Simulation summary

- ScNi intermetallic (Pm-3m), (110)-oriented surface: r²SCAN r²SCAN adsorption energy of CO -2.20 eV
- magnesium manganese iridium boride (Mg2MnIr5B2) (P4/mbm), (001)-oriented surface, slab: large: r²SCAN r²SCAN adsorption energy of CO -2.678 eV
- hafnium aluminum silicide (Hf2AlSi) (Amm2), slab: large: r²SCAN (remark: −1.88 eV on another face) r²SCAN adsorption energy of CO -2.257 eV
- Mn2Pd6B (P4/mmm), (100) surface: r²SCAN r²SCAN adsorption energy of CO -1.04 eV